First-principles data

We ran HISS on orthorhombic Y$_{6}$PdCu$_{5}$ (space group Cmmm, #65) and found that its density of electronic states g(E) within roughly 0.4 eV on either side of the Fermi level is 0.524 states/eV per atom.
We ran r2SCAN+SOC on a neutral nitrogen monovacancy in cubic Ti$_{3}$HfCN$_{3}$ (space group Pm$\bar{3}$m, #221) (simulation box of 32 atoms) and found that its density of electronic states g(E) within roughly 0.4 eV on either side of the Fermi level is 0.366 states/eV per atom.